According to r2SCAN+U, FeO [C2/c] has an electron effective mass of 0.34 electron masses. According to r2SCAN, Sm₆WO₁₂ [R-3] has an electron effective mass of 9.00 electron masses. According to r2SCAN, LiCaNpN3 [P21/m] has an electron effective mass of 11.00 electron masses. At the r2SCAN level, RbTiVS4 [Cm] shows an electron effective mass of 1.00 electron masses.